First-principles data

V$_5$W(PO$_4$)$_6$ in P1 by r2SCAN+U → formation energy -2.48 eV/atom
CsIn(CO$_3$)$_2$ in R-3 by r2SCAN meta-GGA → mean Bader basin volume (Cs) 36.5 Å³, mean Bader basin volume (In) 11.5 Å³, mean Bader basin volume (C) 3.3 Å³, mean Bader basin volume (O) 15.4 Å³
Fe$_5$Rh$_3$ in Cmmm by r2SCAN meta-GGA → reflectance (450 nm) 58 %, reflectance (550 nm) 54 %, reflectance (633 nm) 55 %, reflectance (650 nm) 55 %
Co$_3$(SeO$_3$)$_3$·H$_2$O in P-1 by r2SCAN+U → mean Bader charge (Co) 1.46 e, mean Bader charge (H) 0.65 e, mean Bader charge (Se) 2.05 e, mean Bader charge (O) -1.18 e